Compound  Symmetry  System  Method  Result
Ca2PbO4  Pbam  -  r²SCAN+rVV10  bulk elastic modulus 122 GPa
Mn3Pd7  Cmmm  (511) surface  r2SCAN  r2SCAN E$_{ads}$(H$_{2}$S, molecular) -0.52 eV
CdGaSbSe  Pca21  -  r²SCAN+rVV10  bulk elastic modulus 53 GPa
ordered MgTe$_{0.5}$Se$_{0.5}$  R3m, no. 160  N in an interstitial position  r²SCAN+rVV10, against HSE06's band edges  donor level below the CBM 2.15 eV; acceptor ionization energy ΔE$_{A}$ from the valence band edge 1.32 eV; depth ΔE of the deepest defect level from the closer of E$_{c}$ and E$_{v}$ 1.31 eV